Formula; Space group; Case; Theory; Remark; Result
amorphous InGaZnO4 (cooled at 270 K/ps); -; "In atom (with a share of the trapped electrons; neighbours O at 2.09, 2.27, 2.28 and 2.39 Å; nearest metal Zn at 2.77 Å; 1.59 Å from the defect) at an O vacancy (charge 0; the missing O was bonded to 1 In, 1 Ga and 2 Zn; nearest metals In at 1.6 Å, Zn at 1.8 Å, Ga at 2.3 Å, Zn at 2.8 Å and Ga at 3.4 Å)"; DFT-r2SCAN; "such values missed their lab check, which had only other elements; a learned potential made the glass"; "¹¹⁵In quadrupolar coupling constant C_Q -247 MHz; EFG asymmetry parameter η 0.72"
monoclinic ZrO2; P2_1/c, monoclinic; Pd substituting for Zr; DFT-HSE06; "less sure for a partly filled d or f shell; a charge may not be stable; the host's gap may be too narrow"; "acceptor ionization energy (0/1-) 2.27 eV; (0/1-) charge transition level below the CBM 3.00 eV; (1-/2-) charge transition level above the VBM 2.36 eV; (1-/2-) charge transition level below the CBM 2.90 eV"
the gas-phase dissociative electron attachment e⁻ + CH3C≡CH → CH3CC + H⁻; -; parent molecule: propyne; r²SCAN-D4//ωB97X-D3(BJ); not checked against measurements; thermochemical threshold at 0 K 4.88 eV
a free-standing (111) film of 3 cation layers cut from non-polar orthorhombic (Pbcn) Hf0.5Zr0.5O2; -; indexed on a 4.9 × 5.7 × 5.2 Å cell, Hf and Zr in alternate planes, bare; r²SCAN on r²SCAN+rVV10 geometries; "not checked against measurements; it may have no barrier to the lower form; only metastable"; "γ_surf (mean of both faces) 1.39 J m⁻²; E − E(bulk monoclinic P21/c) 806.0 meV per cation; absolute vacuum-level difference between the two surfaces 0.09 eV"
ordered Ga0.125Al0.875N; Cm, monoclinic; B substituting for N, chemically ordered alloy, 4b position with a first shell of 3 Al and 1 Ga at a mean radius of 1.90 Å, growth most favourable to this defect, μ − μ_element = -1.45 eV for B and -1.3 eV for N; r²SCAN with HSE06 band edges; "an unsure finite-size correction; not checked against measurements"; "formation energy E_f of the defect with charge +4 for a Fermi level at the top of the valence band 0.77 eV; formation energy E_f of the defect with charge +3 for a Fermi level at the top of the valence band 2.25 eV"
interstitial H in amorphous In-Ga-Zn oxide (In:Ga:Zn = 1:3:6); -; 154-atom sample no. 7, Fermi level at the conduction band minimum, against ½H2; DFT-r2SCAN; "a learned potential made the glass; not checked against measurements; includes a lasting rearrangement of the glass"; formation energy E_f at the most favorable site for OH with two neighboring trapped electrons at charge -1 0.13 eV
heavily arsenic-doped 4H-SiC (P6_3mc) with 0.781% silicon-site substitution (3.8×10²⁰ cm⁻³); -; ordered array of neutral impurities on quasi-cubic (k) sites, 4 nearest-neighbor C, pure host's r2SCAN lattice, local symmetry 3m, spin-orbit coupling neglected; DFT-r2SCAN; "not checked against measurements; another form is close in energy, and other methods may prefer it"; impurity scattering potential for electrons (rms matrix element times cell volume) at q = 1.18 Å⁻¹ and 0.00 eV from the conduction band edge 19 eV Å³
molybdenum interstitial in methylated silica glass (SiCOH) with two methyls per three silicon atoms; -; mean over the most stable site of each cell; r²SCAN+rVV10 on r²SCAN geometries; "not checked against measurements; the glass is a bond-switching model"; "(2+/1+) charge transition level above the VBM 1.73 eV; (1+/0) charge transition level above the VBM 3.64 eV"
diamond cubic Si; Fd-3m, cubic; substitutional Ag dopant, total magnetic moment 1 μB for q = 0 and 2 μB for q = -1; DFT-HSE06; "the spin is unsure; such values missed their lab check"; "PL FWHM (0 K, electron capture, initial charge 0) 0.06 eV; photoluminescence linewidth at 0 K for recombination of a valence-band hole with the defect in charge state -1 0.06 eV"
amorphous HfO2 surface with an F coverage of 6.7 nm⁻²; -; reaction HfI3* + F* + HI(g) → HfI4* + HF(g) at a top Hf atom (originally bonded to 5 F and 1 O), 1.19 nm² surface cell; RPBE//r²SCAN+rVV10; "not checked against measurements; a state may be metastable; one patch of a glass that a learned potential made; the surface is metastable, as it has a lower form"; ΔE_rxn for the ligand-uptake step 0.53 eV
pristine W(110); -; "HfCl4 adsorbed on a full inhibitor layer of diethyl disulfide (bound by Et2S2 → 2 C2H5S*; 2.7 per nm²), 1.48 nm² supercell"; rev-vdW-DF2//r²SCAN+rVV10; not checked against measurements; adsorption energy for molecular (undissociated) adsorption, negative if favourable -0.43 eV
exchange reaction InCl3(g) + Si2H6(g) → InHCl2(g) + SiH3SiH2Cl(g); -; -; transition-state theory with Eckart tunneling on PBE0-D3(BJ)//ωB97X-D3(BJ); not checked against measurements; "log10(k_∞/cm³ molecule⁻¹ s⁻¹) at 100 °C -22.5; log10(k_∞/cm³ molecule⁻¹ s⁻¹) at 200 °C -20.7; log10(k_∞/cm³ molecule⁻¹ s⁻¹) at 300 °C -19.5; log10(k_∞/cm³ molecule⁻¹ s⁻¹) at 400 °C -18.7"
decomposition of surface-bound SiH3CH3 to surface-bound CH3 and SiH3 on silicon-terminated NbSi2(10-12); -; -; r²SCAN+rVV10//rev-vdW-DF2; not checked against measurements; reaction energy with each species adsorbed separately -0.50 eV
the gas-phase ion-pair formation e⁻ + EtOH → CH3CHOH⁺ + H⁻ + e⁻; -; parent molecule: ethanol; r²SCAN-D4//ωB97X-D3(BJ); not checked against measurements; thermochemical threshold at 0 K 9.88 eV
InMe3 adsorbed on bare InP(110); -; coverage 0.68 per nm², intact; rev-vdW-DF2//r²SCAN+rVV10; "the same calculation in r2SCAN+rVV10 missed its lab check; partly dissociated, with a bond stretched by over 18%; at best metastable, as a reacted form is lower in r2SCAN+rVV10"; adsorption energy E_ads (negative = exothermic) -1.21 eV
ligand exchange [Co(H2O)6]²⁺ + C2H6O7P2²⁻ ⇄ [Co(C2H6O7P2)(H2O)4]⁰ + 2 H2O in aqueous medium; -; ligand, in any protonation state: 1-hydroxyethane-1,1-diphosphonate; r²SCAN-D4/SMD//B3LYP-D4 with 12 explicit outer waters; "the same calculation in ωB97M-V/SMD missed its lab check; the method's mean absolute error on like measurements is 1.9 log units"; log10 of the stability constant at 25 °C 8.7
[PbCl2(H2O)] in aqueous solution; -; three-coordinate pyramidal, singlet; B3LYP-D4/C-PCM with 12 explicit outer waters; -; "mean length of the Pb–Cl bonds 2.710 Å; average Pb–O_w bond distance 2.433 Å; number of H-bonds donated by the solute to the outer waters 2; number of H-bonds accepted by the solute from the outer waters 4"
an isolated pair of neutral Ru and Pb atoms; -; lowest electronic state found, relative to the separate atoms; scalar-relativistic Hartree-Fock; "not checked against measurements; lacks spin-orbit coupling, which matters here"; "interaction energy at a separation of 1.8 Å 12.15 eV; interaction energy at a separation of 2 Å 4.974 eV; interaction energy at a separation of 2.2 Å 1.805 eV; interaction energy at a separation of 2.4 Å 0.407 eV"
K3Au5In; Imma, orthorhombic; r2SCAN-optimized geometry with lattice parameters a < c < b; r²SCAN + SOC; -; average carrier speed at the Fermi level 4.97 ×10⁵ m/s
gaseous InCl2(thf); -; name: dichloro(tetrahydrofuran)indium; ωB97M-V//ωB97X-D3(BJ); not checked against measurements; adiabatic electron affinity (AEA) 2.82 eV
SiHCH3 adsorbed on Si-terminated TaSi2(10-12); -; -; rev-vdW-DF2; the surface itself rearranges; "minimum Si(ads)-Si(surf) bond distance 2.43 Å; closest Si(ads)–Ta(surf) contact 2.60 Å; closest H(ads)–Ta(surf) contact 1.96 Å; intramolecular C–H bond length of the adsorbed species 1.10 Å; intramolecular C–Si bond length of the adsorbed species 1.88 Å; intramolecular Si–H bond length of the adsorbed species 1.62 Å"
polar orthorhombic (Pca21) Hf0.5Zr0.5O2 with V on 6.25% of the cation sites and N on 3.12% of the anion sites; -; fully relaxed (zero stress), one Hf15Zr15V2O62N2 SQS realization, single ferroelectric domain, Voigt axes 1 ∥ long lattice vector and 3 ∥ P counted from fluorite; DFT (LDA); not checked against measurements; "stiffness coefficient C44 78 GPa; stiffness coefficient C55 60 GPa; stiffness coefficient C66 121 GPa"
gaseous CoCl2(tmeda); -; name: dichloro(tetramethylethylenediamine)cobalt; binary-encounter-Bethe (BEB) theory on Hartree-Fock orbitals with an ωB97M-V threshold; "not checked against measurements; Hartree-Fock's electronic state may differ from DFT's"; "total electron-impact ionization cross section at the peak 27.8 Å²; electron kinetic energy at the ionisation cross-section peak (E_peak) 80 eV"
NO adsorbed on TiN(111), with a full layer of O in the places of the next N; -; coverage 1.08 per nm², intact; RPBE; "not checked against measurements; an idealized termination; a bond of the surface opens"; adsorption energy E_ads (negative = exothermic) -0.91 eV
ZnO:Sn (P63mc, [Sn] = 1.2×10²¹ cm⁻³, 2.78% of Zn sites); -; periodically repeated neutral dopants, lattice constants fixed at the undoped r2SCAN values, no SOC; DFT-r2SCAN; not checked against measurements; "doping-induced valence band edge shift (aligned at the host cores) -0.011 eV; unfolded spectral weight of the valence band maximum 93 %; Sn character of the VBM 0.1 %"
Si–H bond cleavage in Si(OH)2F-H by OH⁻ in aqueous solution; -; extra explicit waters: 3, etchant: 1 M, mechanism: associative, path: alternative to the lowest found; ωB97M-V/SMD//B3LYP-D4; this method missed its lab check; Gibbs free energy barrier at 25 °C (largest rise from the reactants or any preceding minimum) 60.2 kJ mol⁻¹
gaseous AlMe3(NH3); -; -; PBE0-D3(BJ); -; "dipole moment 4.84 D; ε_HOMO -6.78 eV; computed frontier orbital energy gap 5.91 eV; ZPE correction to the electronic energy 380.4 kJ mol⁻¹; S°(298 K) 401 J/(mol K); harmonic IR peak position of the most intense band 749 cm-1"
EtCOOH adsorbed on fluorinated α-Al2O3(0001), with 15.3 bridging F per nm²; -; non-dissociative adsorption, θ = 0.73 nm⁻²; r²SCAN+rVV10; not checked against measurements; adsorption energy E_ads (negative = exothermic) -0.37 eV
the gas-phase reaction Hf(N(CH3)2)3Cp + Si(OH)(NH2)3 → Hf(OSi(NH2)3)(N(CH3)2)3 + CpH; -; "second reactant: a molecular model of a silanol on nitride; surface modeled: silicon nitride"; ωB97X-D3(BJ); the new group bends back onto the metal, which a surface may not allow; "interatomic distance R(Hf-O) of the newly created bond in the first product 2.04 Å; Mayer bond order of the first product's new hafnium–oxygen bond 0.84; Hirshfeld atomic charge of hafnium in product 1 0.72 e"
Σ25 (534)[11-2] symmetric tilt grain boundary in CsCl-type NiAl; -; -; LAK + Landauer transport; the same calculation in r2SCAN missed its lab check on pure metals' clean boundaries; "area-specific resistance 0.582 fΩ m²; average reflection probability R 38.3 %; Landauer conductance per unit cross-sectional area 0.6578 ×10¹⁵ S/m²"
gas-phase reaction Ti(NMe2)4(C2H4) → Ti(NMe2)4 + C2H4; -; -; r²SCAN-D4//PBE0-D3(BJ); "not checked against measurements; a ligand is only loosely held"; DH_298 (bond dissociation enthalpy) 10.3 kJ mol⁻¹
gaseous SiOF⁻; -; singlet, anion of: fluorooxosilicon; ωB97X-D3(BJ); -; "Hirshfeld charge on Si -0.07 e; Hirshfeld charge on O -0.61 e; Hirshfeld charge on F -0.31 e"